Simulation summary

* NbW4 (C2/m, no. 12), (100) slab, 13.0 Å thick: DFT (PBEsol) work function 4.4 eV
* Zr2FeSi2 (P4/mbm, no. 127), (100) slab, 9.2 Å thick: r2SCAN meta-GGA work function 3.7 eV
* Ti6Ni2N (C2/m, no. 12), (100) slab, 20.1 Å thick: DFT (PBEsol) work function 4.6 eV
* BaPt2GeBi (P21/m, no. 11), (100) slab, 9.5 Å thick: HISS work function 3.5 eV
* Zr4AuGa (P4/mcc, no. 124), (101) slab, 6.3 Å thick: DFT (PBEsol) work function 3.7 eV
* Ti3RhPt2, (110) film, about 8 Å thick ({110} on the underlying tetragonal axes): optPBE-vdW work function 4.4 eV
* MgLa2Co2 (C2/m, no. 12), (100) slab, 8.7 Å thick: DFT (PBEsol) work function 2.9 eV
* Ni2InGa2 (P-3m1, no. 164), (0001) slab, 9.7 Å thick: r2SCAN+rVV10 work function 4.7 eV
* Ta2PtPd4 (C2/m), (100) surface, 8.9 Å film: PBEsol+SOC work function 4.6 eV
* Sc2Fe3Cu (P63/mmc), (10-10) surface, 12.5 Å film: HSE06 hybrid DFT work function 3.2 eV
* Ca2PtAs2, (001) film, about 10 Å thick (on the ordered crystal's own axes), with P for the outermost As: HSE06 hybrid DFT work function 4.2 eV
* Ag8In (I4/mmm, no. 139), (100) slab, 4.3 Å thick: r2SCAN meta-GGA (remark: doubtful) work function 4.2 eV
* Sc4ZrRh5 (P4/mmm, no. 123), (110) slab, 9.1 Å thick: r2SCAN+D3(BJ) work function 4.1 eV
* HfTi2Te6 (P-31m, no. 162), atomically thin sheet, thickness of 2 layers: SCAN+rVV10 (remark: doubtful) work function 5.0 eV
* AgZnGa (I4mm), (100) surface, 12.1 Å film: r2SCAN meta-GGA work function 4.1 eV
* Nb2Te (P4/nmm), sheet, 1 layer: r2SCAN+D3(BJ)-ATM work function 3.9 eV
* Ag3Cu4 (R-3m, no. 166), (11-20) slab, 6.8 Å thick: DFT (PBEsol) (remark: doubtful: the k-mesh, or the interpolation on it, may be too coarse) work function 4.4 eV
* AuSnSb (Pbca, no. 61), (001) slab, 19.7 Å thick: r2SCAN meta-GGA work function 4.8 eV
* BaIr2B2 (I4/mmm, no. 139), (101) slab, 11.1 Å thick: DFT (PBEsol) work function 4.4 eV
* Y4AgZn (P4/mmm, no. 123), (110) slab, 5.0 Å thick: r2SCAN+D3(BJ)-ATM work function 3.1 eV
* La3GaO (P4/mmm, no. 123), (110) slab, 8.0 Å thick: r2SCAN meta-GGA work function 2.7 eV
* HfCoSi (Pnma), (001) surface, 7.0 Å film: r2SCAN+rVV10+SOC work function 3.8 eV
* HfNbTi2C4 (Cm), (010) surface, 6.3 Å film: GAM work function 3.5 eV
* lanthanum(II) bromide (LaBr2) (R3m, no. 160), atomically thin sheet, thickness of 4 layers: rev-vdW-DF2 work function 4.2 eV
* ordered Ba0.75Ca0.25 (P-6m2, no. 187), (11-20) slab, 4.2 Å thick: DFT (PBEsol) (remark: doubtful: a label or description may not fit the structure that was computed) work function 2.4 eV
* Ba2Cu3BiO6 (P4/mmm, no. 123), (101) slab, 3.7 Å thick: HSE06 hybrid DFT work function 4.2 eV
* Au6AgIn3 (P21/m), (001) surface, 10.1 Å film: MS0 work function 4.3 eV
* Co4Pt3Ni (Immm, no. 71), (010) slab, 3.7 Å thick: HISS work function 4.7 eV
* Hf2Au3 (P4/nmm, no. 129), (001) slab, 14.9 Å thick: DFT (PBEsol) work function 4.0 eV
* L10 FeNi (P4/mmm, no. 123), (110) slab, 8.7 Å thick: WC work function 4.3 eV
* SrPtAl2 (R-3m), (11-20) surface, 10.8 Å film: HSE06 hybrid DFT work function 3.8 eV
* MgLaNi2P2 (P-3m1, no. 164), (11-20) slab, 4.0 Å thick: r2SCAN meta-GGA work function 3.5 eV